Computed values

r²SCAN + Boltzmann transport gives Pt$_{2}$Al$_{3}$ (P$\bar{3}$m1, No. 164) (remark: this method missed its lab check) an a-axis electron mean free path at 295 K, ρλ/ρ$_{ph}$ of 28.6 nm, an EMFP at 295 K, ∥ c (ρλ product / phonon-limited resistivity) of 31.2 nm, a current-weighted electron mean free path along the a axis at 295 K of 30.3 nm and a c-axis electron mean free path at 295 K (current-weighted average) of 33.2 nm.
PBE0-D3(BJ)//ωB97X-D3(BJ) gives the gas-phase dissociative electron attachment e⁻ + AlH(CF3) → AlH + CF3⁻ (remark: not checked against measurements) an E$_{th}$ (thermochemical, 0 K) of 0.39 eV.
HSE06-D3(BJ)//r²SCAN+rVV10 with a CCSD(T) cluster correction gives the etch step (*Si)2(*SiH)SiH + Cl2(g) → (*Si)2SiHCl + *SiHCl (Cl2 breaking the Si-Si dimer bond) on Si(100)(2×1)-H, one H atop each dimer atom (surface unit cell of 1.18 nm²) (remark: r2SCAN+rVV10 missed its lab check on barriers; a lower path may exist) an intrinsic activation energy (relative to the adsorbed reactant) of 0.74 eV, an energy of the TS referenced to the separated reactants of 0.53 eV, a reverse activation barrier, E$_{a}$,rev of 4.05 eV and an overall energy barrier (largest energy rise from any state to any later state) of 0.74 eV.
r²SCAN+rVV10 gives Sr/Sn co-substituted wurtzite GaN with cation-site fractions of 25% Sr and 25% Sn (σ = 0, single SQS configuration, Ga$_{24}$Sr$_{12}$Sn$_{12}$N$_{48}$) a volume per cation site of 28.62 Å3, a c/a axial ratio of 1.588 and an internal parameter u averaged over the cell of 0.3844.
r²SCAN + Boltzmann transport with a constant mean free path gives Lu$_{7}$Te (Cmcm, No. 63) (structure optimized with r2SCAN, axes chosen so that c > b > a) (remark: not checked against measurements; a lower, magnetic state may exist) a transverse orbital magnetoresistance Δρ/ρ at Bλ = 100 T nm (averaged over three axes) of 1.7 %, a transverse orbital magnetoresistance Δρ/ρ at Bλ = 1000 T nm (averaged over three axes) of 55 %, a longitudinal orbital MR (three-axis average, field × mean free path = 100 T nm) of 0.51 % and a longitudinal orbital MR (three-axis average, field × mean free path = 1000 T nm) of 8.4 %.
r2SCAN meta-GGA gives SiO2 (P3121) (α-quartz structure, in tension along [0001], other stresses relaxed) a lateral strain ε$_{lat}$ normal to the plane containing the load axis and [2$\bar{1}$$\bar{1}$0] at 42.5% longitudinal tensile strain of -10.6 % and a lateral strain ε$_{lat}$ normal to the plane containing the load axis and [2$\bar{1}$$\bar{1}$0] at 45% longitudinal tensile strain of -11.0 %.
HSE06 hybrid DFT gives the $\mathrm{Mo_{i}}$ defect in wurtzite AlN (P6$_{3}$mc, No. 186) (remark: a lower state may be missing; less sure for a partly filled d or f shell; the host's gap may be too narrow; this method missed its lab check) a (3+/2+) thermodynamic transition level above the valence band edge of 1.73 eV, a (3+/2+) thermodynamic transition level below the conduction band edge of 3.87 eV, a (2+/+) thermodynamic transition level above the valence band edge of 2.71 eV, a (2+/+) thermodynamic transition level below the conduction band edge of 2.89 eV, a (+/0) thermodynamic transition level above the valence band edge of 3.65 eV and a (+/0) thermodynamic transition level below the conduction band edge of 1.95 eV.
ωB97M-V//PBE0-D3(BJ) gives the gas-phase reaction Ni(CH2CHCH2)Cp → NiHCp + CH2CCH2 (remark: not checked against measurements; unsure, as CCSD(T) disagrees) a ΔH_298K of reaction of 244.8 kJ/mol.
r²SCAN+rVV10 gives a C atom (in C2H5O; bonded to 3 H and C) of reacted Si(OEt)4 (split into C6H15O3Si (on O and Zn) and C2H5O (on Zn)) on bare amorphous InGaZnO4 (coverage 0.86 per nm²) (remark: one small patch, and a learned potential made the glass; other products may be lower) a bond length d(C-H) of 1.09 Å, a C–C bond length of 1.51 Å and a z − z(top heavy atom of the adsorbate-free surface) of 1.4 Å.
optB88-vdW//rev-vdW-DF2 gives the reaction CHCHCHCHCHC* → CHCHCHCHC* + CH* on Al-terminated γ-TiAl(110) (remark: the same calculation in rev-vdW-DF2 missed its lab check) an E$_{TS}$ − E$_{IS}$, with the adsorbed reactant as initial state of 0.61 eV.
ωB97M-V without VV10//ωB97X-D3(BJ) gives gaseous SbHCl2 (name: dichlorohydridoantimony) (remark: not checked against measurements) an isotropic static electronic polarizability of 10.4 Å3.
r²SCAN+rVV10 predicts that a polar o-phase (Pca21) Hf$_{0.5}$Zr$_{0.5}$O$_{2}$ (010) film with 6 layers of metal ions and vacuum on both sides (polar c axis, layer-by-layer Hf/Zr ordering, 1 adsorbed H$_{2}$O per face per 27 Å² surface unit cell) (remark: not checked against measurements; sensitive to the arrangement of H) has a size of the vacuum-level shift from one face to the other of 0.01 eV and an ionization energy shift with respect to the bare film (referenced to the bulk band edge, average of both faces) of -0.84 eV.
HSE06 (relaxed in HSE06) gives oxygen vacancy in amorphous indium–gallium–zinc oxide (In:Ga:Zn atomic ratio 2:1:3) (average over samples, Fermi energy at the conduction band bottom, with respect to ½O$_{2}$) (remark: a learned potential made the glass; not checked against measurements) a minimum formation energy among the sites for charge +2 of 1.63 eV and a minimum formation energy among the sites for charge 0 of 2.48 eV.
ωB97X-D3(BJ) gives gaseous AlH2(OH) (name: dihydrido(hydroxo)aluminium) a Hirshfeld charge on Al of 0.56 e, a Hirshfeld partial charge of each terminal H ligand at the Al center of -0.15 e and a charge on the hydroxy group from Hirshfeld population analysis of -0.24 e.
HSE06 hybrid DFT gives a Si atom (bonded to 4 N at 1.67 to 1.90 Å; 3.3 Å from the defect's centre; 0.4 Å into the amorphous Si3N4 from the interface at the N face (000-1) of Al0.25Ga0.75N) at an N vacancy (charge +1; 1.4 Å into the amorphous Si3N4 from the interface at the N face (000-1) of Al0.25Ga0.75N) in a stack of Si$_{3}$N$_{4}$/Al$_{0.25}$Ga$_{0.75}$N (polar faces) (remark: one small model of the interface; atoms move off their sites) an IAO atomic charge of silicon in the electronic ground state of 1.48 e.
RPBE//r²SCAN+rVV10 gives the reaction P (second layer) + Ge (top layer) → P (top layer) + Ge (second layer) (direct exchange between the top two layers; the two bonded atoms swap places directly, with no adatom or vacancy to help) on bare Ge(001)-2×1 surface (surface cell area 2.56 nm²) (remark: not checked against measurements; its electronic state is in doubt) an energy barrier measured from an intermediate of 1.30 eV, a barrier for the reverse reaction of 1.34 eV and an overall activation energy, largest rise from any state to a later one of 1.35 eV.
r²SCAN+rVV10 predicts that the reaction Si-CH3 + HF → Si-F + CH4 of one molecule with one Si-CH3 bond in methyl-terminated OSG (SiCOH) with Me/Si = 1.0 (Si$_{22}$C$_{22}$O$_{33}$H$_{66}$ cell) (final state of the reaction at one representative bond, initial d(Si–C) = 1.84 Å, attacked Si bound to 3 O + 1 C, leaving C to 3 H + 1 Si, initial angles to the bond at C = 110°, 111°, 112°) (remark: the glass is a bond-switching model) has a Bader charge on the attacked Si atom of 3.28 e and a net Bader charge on the reacting molecule's F of -0.85 e.
HSE06-D3(BJ)//r²SCAN+rVV10 gives Mo(CO)6 adsorbed on a full inhibitor layer of butyl(dimethylamino)dimethylsilane (bound by SiMe2(nBu)(NMe2) + H* → SiC6H15* + C2H7N; 2.7 per nm²) on non-crystalline Al$_{2}$O$_{3}$ with 7.2 surface OH groups per square nanometer (1.11 nm² surface unit cell) (remark: not checked against measurements; one patch of a glass that a learned potential made; the slab has a lower form) an energy change on adsorption of the intact molecule (negative if bound) of -0.50 eV.
r²SCAN+rVV10//rev-vdW-DF2 gives *SiH$_{3}$CH$_{2}$CHCH$_{2}$ → *SiH$_{2}$CH$_{2}$CHCH$_{2}$ + *H on CoSi$_{2}$(111) (Si-terminated) (remark: the same calculation in rev-vdW-DF2 missed its lab check) an E$_{TS}$ − E$_{IS}$, with the adsorbed reactant as initial state of 0.47 eV and an E$_{TS}$ relative to the gas-phase reactant of -0.52 eV.
PBEsol ΔSCF on r²SCAN+rVV10 geometries predicts that an O atom (bonded to H and C, and to Ru of the surface) of intact adsorbed MeOH on pristine Ru(0001) (adsorbate coverage of 0.99 per nm²) has an O 1s binding energy (referenced to the Fermi level, calibrated to one measured line) of 533.05 eV.
r²SCAN+rVV10 gives the $\mathrm{Cu_{i}}$ defect in 2H-WSe$_{2}$ (remark: a lower state may be missing; the spin is unsure) an unpaired electron number in the q = +1 state of 0.0, an unpaired electron number in the q = 0 state of 1 and a Cu site-projected magnetic moment inside the PAW augmentation sphere, defect charge 0 of 0.07 μB.
PBE0-D3(BJ) predicts that the gas-phase reaction MoBr2 → MoBr + Br has a BDE at 298 K of 318.0 kJ/mol and a ΔS$_{rxn}$ at 298 K and 1 bar of 110 J/(mol K).
r²SCAN+rVV10 + spin-orbit coupling gives Cl on S's site in free-standing monolayer SnS (puckered) (remark: an unsure charge correction; such values missed their lab check) a (−/2−) thermodynamic transition level above the valence band edge of 2.35 eV, a (−/2−) thermodynamic transition level below the conduction band edge of -0.57 eV and a Fermi-level position of the -1/-2 charge-state transition, with the vacuum level as zero of -2.61 eV.
ωB97M-V//ωB97X-D3(BJ) predicts that the gas-phase dissociation SiMe(OMe)2⁻ → SiMe(OMe) + OCH3⁻ (remark: not checked against measurements) has a dissociation energy D_0 of 2.91 eV.
HSE06 hybrid DFT gives the $\mathrm{B_{C}}$-$\mathrm{P_{Si}}$ associate in 4H-SiC (ground-state structure at each charge state q) (remark: not checked against measurements) a change in defect formation energy at -1.5% volumetric strain under hydrostatic deformation, charge state +1, Fermi level at the VBM of 47 meV, a change in defect formation energy at +1.5% volumetric strain under hydrostatic deformation, charge state +1, Fermi level at the VBM of -48 meV, an E$_{form}$(ε$_{biax}$ = -2%) − E$_{form}$(ε$_{biax}$ = 0), (001) plane, q = +1, E$_{F}$ = E$_{V}$ of 91 meV, an E$_{form}$(ε$_{biax}$ = +2%) − E$_{form}$(ε$_{biax}$ = 0), (001) plane, q = +1, E$_{F}$ = E$_{V}$ of 47 meV, a change in defect formation energy at -1% strain under uniaxial stress along [100] for charge state +1, most favorable orientation, Fermi level at the VBM of 12 meV and a change in defect formation energy at +1% strain under uniaxial stress along [100] for charge state +1, most favorable orientation, Fermi level at the VBM of -17 meV.
r2SCAN meta-GGA predicts that B-doped wurtzite GaN with B on 4.17% of cation sites (σ = 0, single SQS configuration, Ga$_{46}$B$_{2}$N$_{48}$) (remark: not checked against measurements) has a lattice parameter a of 3.158 Å and a unit-cell parameter c of 5.144 Å.
optB88-vdW//rev-vdW-DF2 predicts that SiH* on ScSi(010) (Sc/Si termination, cell with c < a < b) (remark: the same calculation in rev-vdW-DF2 missed its lab check; the program warned about an electronic state) has a reaction energy of formation from gaseous SiH$_{4}$ and gaseous H$_{2}$ of -0.78 eV.
r2SCAN meta-GGA predicts that an Al atom (bonded to 4 O at 1.80 to 1.96 Å and 2 Mo at 2.70 to 2.78 Å; 1.6 Å from the defect's centre; 2.4 Å into the amorphous Al2O3 from the electrode's outer plane) at an O vacancy (1.2 Å outside the electrode's outer plane) in a stack of sandwich of non-crystalline Al$_{2}$O$_{3}$ between molybdenum (110) slabs enriched in oxygen by 6.2 atoms per nm² (remark: one small model of the interface; the stack has a lower, rebuilt form) has a ground-state Bader charge of Al of 2.10 e and a number of screening electrons drawn onto the core-hole atom in states within roughly 1 eV of the Fermi energy of 0.03.
r²SCAN+rVV10 predicts that a polar Pca2_1 HfO$_{2}$(111) slab between the W faces of two WN(0001) electrodes shorted together (single-domain film of 6 cation layers, sharp interfaces, WN (NiAs structure) strained to the film lattice, P relative to cubic fluorite) (remark: not checked against measurements; the electrode is strained by up to 5.0%) has an internal electric field along the film normal (positive along the polarization) of 4.9 MV/cm.
vdW-DF2 gives Cu(111) with adsorbed RuO$_{4}$ and no other surface species or termination layer (undissociated, 1.14 molecules/nm²) (remark: the same calculation in r2SCAN+rVV10 missed its lab check) an energy of adsorption, negative when adsorption is favorable of -2.46 eV.
optB88-vdW//rev-vdW-DF2 gives the reaction MeCpH* → (MeCp)* + H* on Rh(111) (MeCpH: 1-methylcyclopentadiene) (remark: the same calculation in rev-vdW-DF2 missed its lab check) an E$_{TS}$ − E$_{IS}$, with the adsorbed reactant as initial state of 0.42 eV and an E$_{TS}$ relative to the gas-phase reactant of -1.87 eV.
ωB97X-D3(BJ) predicts that gaseous AlMe2(O2CH) (name: (formato)dimethylaluminium) has an Al–C interatomic distance (central atom to ligand) of 1.943 Å, an Al–O interatomic distance (central atom to ligand) of 1.939 Å, an angle between two Al–C bonds of 126 degrees, a C–Al–O interatomic angle of 112 degrees and an angle between two Al–O bonds of 68 degrees.